Simulation summary

| Formula | Space group | Case | Theory | Near-Fermi-level density of states (DOS, window half-width ≈ 0.2 eV) [states/eV per atom] | Average Fermi velocity [10⁵ m/s] |
|---|---|---|---|---|---|
| TaPdCu | P-6m2 | on the lattice of TaNiCu | HSE06 hybrid DFT | 0.485 | 6.653 |